orthorhombic ScTaO$_4$ (space group Cmmm, #65) by PBE → theoretical band gap 2.5 eV